Formula, Case, Theory, Remark, ⁶⁹Ga isotropic hyperfine coupling [MHz], Ga-69 dipolar hyperfine constant A_dip (A∥ = A_iso + 2A_dip) [MHz]
GaN (gallium nitride), "As_{N}–P_{N} pair, charge +1, spin 1/2, about C1 symmetry, nucleus: Ga with 3 N at 1.92 Å and 1 As at 2.35 Å, 2.35 Å from the atom with the most spin", PBEsol on HSE06 geometries, the isotropic part lacks core polarization, 82.5, 25.1
β-gallium oxide, "Li_{Ga}–Liᵢ pair, charge 0, spin 1/2, on the Ga site with 4 O at a mean 1.84 Å, about C1 symmetry, nucleus: Ga with 4 O at 1.81 to 1.88 Å, 1.88 Å from the atom with the most spin", HSE06 hybrid DFT, "a lower, rearranged state exists; the isotropic part lacks core polarization", -79.4, 1.37